Calculated properties

additional C atom in a-Ta₄N₅, mean of the per-cell values by r²SCAN on a learned potential's geometries (remark: a learned potential made the glass; too high, as those sites weren't relaxed in DFT) -> median of the other sites' energies referenced to the most stable site 3.68 eV
additional N atom in a-W₂C, mean of the per-cell values by r²SCAN on a learned potential's geometries (remark: a learned potential made the glass; too high, as those sites weren't relaxed in DFT) -> median of the other sites' energies referenced to the most stable site 2.77 eV